crystal & space group & case & functional & remark & formation enthalpy [eV] \\
\hline
rhombohedral Li$_3$Cs$_3$As$_2$ & R$\bar{3}$m, rhombohedral & neutral point defect v$_{Li}$, 32-atom supercell, referenced to the pure elements & PBEsol+D3(BJ) & doubtful: it includes the strain energy of another functional's geometry & 1.9 \\
In4GaAlP6 & P3m1 & neutral P vacancy (site 4 of 6), 48-atom cell, from the pure elements & MS-B86bl & doubtful: it includes the strain energy of another functional's geometry & 3.2 \\
monoclinic Ti$_8$C$_3$N$_2$ & C2/m, monoclinic & neutral point defect v$_{C}$ (site 1 of 2), 26-atom supercell, referenced to the pure elements & DFT-PBEsol & - & 2.4 \\
MgPt2Ni & P4/mmm & neutral Pt-on-Ni antisite, 32-atom cell, from the pure elements & DFT-PBEsol & - & -0.3 \\
rhombohedral Ti$_8$C$_4$N$_3$O & R$\bar{3}$m, rhombohedral & neutral point defect v$_{Ti}$ (next to 3 C and 3 N), 32-atom supercell, referenced to the pure elements & DFT (LDA) & doubtful: it includes the strain energy of another functional's geometry & 6.9 \\
tetragonal B$_4$PAsSb$_2$ & I$\bar{4}$2m, tetragonal & neutral point defect Sb$_{As}$, 32-atom supercell, referenced to the pure elements & hybrid DFT (HSE06) & doubtful: it includes the strain energy of another functional's geometry & 0.6 \\
rhombohedral Zn$_2$CdBe$_2$Se$_5$ & R3m, rhombohedral & neutral point defect Se$_{i}$, 40-atom supercell, referenced to the pure elements & DFT-PBEsol & - & 1.8 \\
KNa2AsS4 & I-42m & neutral As vacancy, 32-atom cell, from the pure elements & DFT-PBEsol & - & 4.3 \\